First-principles data

Compound  Symmetry  Theory  Remark  ω<sub>max</sub>(Γ) [cm-1]
CdCaPH  P6<sub>3</sub>mc  PBEsol  without LO-TO splitting  1333